First-principles data

Compound	Symmetry	Functional	Calculated Eg [eV]
ZrSiC2	P63mc	HSE06@PBE	1.34